DFT results

Calculations on BaNb2O3(AsO4)2 (R-3m) with r²SCAN yield a hydrostatic bulk modulus of 75.0 GPa. With r²SCAN, we obtain for orthorhombic Ca1 Ga2 O4 (Pna21, No. 33) a hydrostatic bulk modulus of 85.0 GPa. With r²SCAN, we obtain for rhombohedral Cr3 Ge2 V3 (R32, No. 155) a hydrostatic bulk modulus of 110 GPa. With r2SCAN+rVV10, we obtain for monoclinic Ag2 Sn1 Te3 (Cc, No. 9) a hydrostatic bulk modulus of 39.0 GPa. With r²SCAN, we obtain for NdGa3(BO3)4 (R32) a hydrostatic bulk modulus of 183 GPa. With r²SCAN, we obtain for cubic Rh4 Sc11 (Fm-3m, No. 225) a hydrostatic bulk modulus of 93.0 GPa. With r2SCAN+rVV10, we obtain for orthorhombic As3 Ga3 In2 S3 (Pmm2, No. 25) a hydrostatic bulk modulus of 45.3 GPa. With r2SCAN+rVV10, we obtain for BaBiAuSe3 (P21/m) a hydrostatic bulk modulus of 40.0 GPa. Calculations on tetragonal Bi2 Rh1 Sc1 (P4/nmm, No. 129) with r²SCAN yield a hydrostatic bulk modulus of 73.4 GPa. With r2SCAN+U, we obtain for tetragonal Al1 Fe1 O6 Sr2 (P4/mmm, No. 123) a hydrostatic bulk modulus of 159 GPa. With r²SCAN, we obtain for monoclinic Ge2 La2 Ni1 (C2/m, No. 12) a hydrostatic bulk modulus of 66.7 GPa. With r²SCAN, we obtain for monoclinic B2 Ba3 O6 (C2/m, No. 12) a hydrostatic bulk modulus of 52.6 GPa. Calculations on tetragonal Al1 Ru5 Sc4 (P4/mmm, No. 123) with r²SCAN yield a hydrostatic bulk modulus of 158 GPa. Calculations on trigonal Cs2 F6 Hf1 (P-3m1, No. 164) with r²SCAN yield a hydrostatic bulk modulus of 24.6 GPa. With r²SCAN, we obtain for NiInZrS3 (P-1) a hydrostatic bulk modulus of 26.1 GPa. With r²SCAN, we obtain for cubic B6 Co21 Re2 (Fm-3m, No. 225) a hydrostatic bulk modulus of 261 GPa.